Simulation summary

Compound & Symmetry & System & Functional & Result \\
\hline
KLi₆RuO₆ & #166 & - & r²SCAN & electric field gradient Vzz at O 6.75 ×10²¹ V/m²; asymmetry parameter η of the O EFG tensor 0.19; absolute value of eQV_zz/h at the oxygen nucleus 4.18 MHz; O NQR frequency ν_NQR (highest line) 1.25 MHz \\
Hg₃TeS₂F₆ & #164 & - & r2SCAN+rVV10 & theoretical direct band gap 1.77 eV; theoretical band gap in the presence of spin-orbit coupling 1.58 eV \\
Sc2PdAl3 & P63/mmc & - & r²SCAN & nearest-neighbour bond length d(Pd–Al) 2.63 angstrom; nearest-neighbour bond length d(Sc–Al) 3.06 angstrom \\
Mn2WO5 & C2/c & - & r2SCAN+U & B/G 2.97; longitudinal speed of sound 5.73 km/s; transverse sound velocity 2.76 km/s; average elastic wave velocity vm 3.10 km/s; T_Debye 405 K; κ_min 1.2 W/(m K) \\
La₂Pd₄ZnSb₃ & #115 & - & r²SCAN & D(EF) 0.44 per eV per atom \\
KLuCr₂O₈ & #164 & - & r²SCAN & Cr 3d PDOS per atom integrated over occupied states 3.9; centre of gravity of the occupied Cr 3d states with respect to the top of the valence band -3.59 eV; O 2p PDOS per atom integrated over occupied states 4.7; centre of gravity of the occupied O 2p states with respect to the top of the valence band -1.97 eV \\
YAlSe3 & Pm & - & r2SCAN+rVV10 & shear modulus 18.7 GPa; Young modulus 47.0 GPa; ν 0.26; theoretical density 4.22 g/cm³; hydrostatic bulk modulus 30.9 GPa; elastic anisotropy (universal index) 1.3 \\
Nb2RuB2 & P4/mnc & - & r²SCAN & average volume per atom 11.8 Å³/atom \\
C6H12O & Pc & - & r2SCAN+rVV10 & nearest-neighbour bond length d(H–O) 0.99 angstrom; nearest-neighbour bond length d(C–H) 1.09 angstrom \\
Ba3Si2As4 & C2/c & - & r2SCAN+rVV10 shifted to the HSE06 gap & long-wavelength refractive index 2.96; electronic dielectric constant 8.77; refractive index at a wavelength of 589 nm 3.51; long-wavelength birefringence 0.201; birefringence (λ = 589 nm) 0.140; energy at which direct absorption first reaches 1 per micrometre 1.62 eV \\
BaFe₂Se₃ & #26 & - & r2SCAN+rVV10 & magnetic moment per atom 0.00 μB/atom \\
SrAl₂H₂ & #164 & - & r²SCAN & E_form -0.37 eV per atom \\
LiMoBr6 & C2/m & - & r2SCAN+U+rVV10 & electron effective mass m* (in-plane) 0.76 m0; electron DOS effective mass 1.7 m0; effective conduction band density of states (300 K) 5.5e+19 cm^-3; energy difference from the first conduction band to the next with the same spin 0.32 eV; energy offset to the CBM of the other spin channel 1.55 eV; mh* 2.8 m0 \\
Cs2K2HgBi2 & R-3m & - & r2SCAN+rVV10 shifted to the HSE06 gap & theoretical absorption onset relative to the band gap 0.71 eV; energy at which direct absorption first reaches 10 per micrometre 2.03 eV; η_max of an ideal 0.5 μm thick solar cell (direct transitions only) 16.6 % \\
NaGaHfBr₆ & #163 & - & HSE & theoretical direct band gap 3.17 eV; theoretical band gap in the presence of spin-orbit coupling 2.83 eV; theoretical Eg^dir (with SOC) 3.11 eV \\
Ta₃S₄ & #176 & - & r²SCAN & ρ × λ (worst axis) 149 ×10⁻¹⁶ Ω m² \\
ZrNbPd₁₄ & #123 & - & r²SCAN & average Bader charge of Zr 1.83 e; average Bader charge of Nb 1.57 e; average Bader charge of Pd -0.24 e \\
LaHg2 & P6/mmm & - & r²SCAN & La 5d PDOS per atom integrated over occupied states 2.6; DOS-weighted average of E − EF over occupied La 5d states -2.13 eV; La 4f PDOS per atom integrated over occupied states 0.2; DOS-weighted average of E − EF over occupied La 4f states -1.35 eV; Hg 5d PDOS per atom integrated over occupied states 9.9; DOS-weighted average of E − EF over occupied Hg 5d states -7.72 eV \\
Li2EuGeSe4 & I-42m & - & r²SCAN & B/G 1.77; longitudinal speed of sound 3.70 km/s; transverse sound velocity 2.10 km/s; average elastic wave velocity vm 2.34 km/s; T_Debye 242 K; κ_min 0.53 W/(m K) \\
Y₄GeBi₂ & #122 & - & r2SCAN+rVV10 & logarithmic volume derivative of the magnetic moment 0.39; hydrostatic bulk modulus 65.3 GPa \\
GdNpRu2 & P4/mmm & 155Gd Mössbauer spectrum & r²SCAN & Gd Mössbauer isomer shift with respect to a source in SmPd₃ 0.05 mm/s; eQV_zz(Gd) -1.67 mm/s; electric field gradient Vzz at Gd -3.80 ×10²¹ V/m²; asymmetry parameter η of the Gd EFG tensor 0.00 \\
carlfriesite (CaTe₃O₈) & - & - & r2SCAN + spin-orbit coupling & r2SCAN gap with SOC 2.88 eV \\
Rb₂NaGaO₃ & #12 & - & r²SCAN & nearest-neighbour bond length d(Ga–O) 1.83 angstrom; nearest-neighbour bond length d(Na–O) 2.33 angstrom; nearest-neighbour bond length d(Rb–O) 2.74 angstrom \\
TlAgOsCl₆ & #5 & - & r2SCAN+rVV10 & electric field gradient Vzz at Tl 5.49 ×10²¹ V/m²; asymmetry parameter η of the Tl EFG tensor 0.28; electric field gradient Vzz at Ag -6.89 ×10²¹ V/m²; asymmetry parameter η of the Ag EFG tensor 0.60 \\